DFT results

Within MACE-MPA-0+D3(BJ) (machine-learned potential), vanadium substituting for Mo (site 2 of 4) in Mo4S3Se5 [P3m1, no. 156] (1 in 12) is found to have a substitution energy E_sub of 0.16 eV.